Calculated properties

Crystal & System & Functional & Remark & Result \\
\hline
gas-phase reaction CH3CH2NH2 → C2H5 + NH2 & - & r2SCAN+rVV10//PBE0-D3(BJ) & not checked against measurements & ΔH_298K of reaction 323.8 kJ/mol \\
the gas-phase protolysis Zr(NH2)2F2 + NH3 → Zr(NH2)3F + HF & - & PW6B95-D3(BJ)//ωB97X-D3(BJ) & the same calculation in ωB97M-V missed its lab check on transition metals' reaction enthalpies & 298 K reaction enthalpy 116.8 kJ/mol \\
the gas-phase protolysis Al(C2H5)3 + PH3 → Al(C2H5)2(PH2) + C2H6 & - & r2SCAN-D4//ωB97X-D3(BJ) & - & 298 K reaction enthalpy -65.8 kJ/mol \\
gas-phase abstraction Al(CH3CH(CH3)O)(CH3)2 + CF3 → Al(CH3CH(CH3)O)(CH2)(CH3) + CHF3 & - & PW6B95-D3(BJ)//ωB97X-D3(BJ) & - & 298 K reaction enthalpy -23.0 kJ/mol \\
gas-phase ligand exchange Ir(Me-amd)(CO)2 + Al(CH3)3 → Ir(CH3)(CO)2 + Al(Me-amd)(CH3)2 & Me-amd: N,N'-dimethylacetamidinate & PW6B95-D3(BJ)//ωB97X-D3(BJ) & not checked against measurements & 298 K reaction enthalpy 25.7 kJ/mol \\
ligand-exchange pathway from SiBr$_4$ + SiH(CH$_3$)$_3$ to SiHBr$_3$ + SiBr(CH$_3$)$_3$ in the gas phase & - & r2SCAN-D4//ωB97X-D3(BJ) & not checked against measurements & 298 K reaction enthalpy -31.7 kJ/mol \\
the gas-phase ligand exchange TaH3Br2 + BH3 → TaH4Br + BH2Br & - & ωB97M-V//ωB97X-D3(BJ) & not checked against measurements & 298 K reaction enthalpy 110.7 kJ/mol; Gibbs free energy change for the reaction at 100 °C and 1 bar 103.6 kJ/mol; Gibbs free energy change for the reaction at 200 °C and 1 bar 101.4 kJ/mol; Gibbs free energy change for the reaction at 300 °C and 1 bar 99.0 kJ/mol; Gibbs free energy change for the reaction at 400 °C and 1 bar 96.6 kJ/mol \\
gas-phase abstraction Co(Me-amd)2 + OH → Co(CH3NC(CH3)NCH2)(Me-amd) + H2O & Me-amd: N,N'-dimethylacetamidinate & PBE0-D3(BJ)//ωB97X-D3(BJ) & the same calculation in ωB97M-V missed its lab check on transition metals' reaction enthalpies; spin-contaminated & 298 K reaction enthalpy -135.6 kJ/mol \\